DFT results

## a-SiO2 (4.1 OH/nm²), reaction O-H* + HfCl4 → O-HfCl3* + HCl at a full inhibitor layer of pivalic acid (bound by tBuCOOH + OH* → C5H9O2* + H2O; 2.8 per nm²), 1.45 nm² periodic slab, gas held at 10 Pa
transition-state theory on rev-vdW-DF2//r2SCAN+rVV10 results
remark: not checked against measurements; one patch of a glass that a learned potential made; the slab has a lower form; with estimated vibrations
log10 of the net rate per site in s⁻¹, ignoring competing reactions (150 °C): 2.3
log10 of the net rate per site in s⁻¹, ignoring competing reactions (250 °C): 1.7
log10 of the net rate per site in s⁻¹, ignoring competing reactions (350 °C): 1.3